Calculated properties

* As2FeLiO7 (C2, no. 5): PBEsol+SOC largest atomic spin magnetic moment 3.994 Bohr magnetons, magnitude of the largest atomic orbital magnetic moment 0.017 Bohr magnetons [expt.: ordered moment = 4.28 μB (for Fe, incommensurate spiral structure, neutron powder diffraction)]
* 2H-silver nickelate (P6_3/mmc, no. 194), neutral O vacancy defect (Vac_O), supercell size: 32 atoms: HISS (remark: doubtful: the cells may differ in a second way, such as a distortion that only some of them made, so their differences needn't come from the stated change) largest atomic spin magnetic moment 1.739 Bohr magnetons
* K2VBr6 (Fm-3m), (111) surface, 5.9 Å film: r²SCAN+D3(BJ)-ATM largest atomic spin magnetic moment 1.171 Bohr magnetons
* Al2MnWO8 (Cmmm), (100) surface, 9.3 Å film: PBEsol largest atomic spin magnetic moment 3.086 Bohr magnetons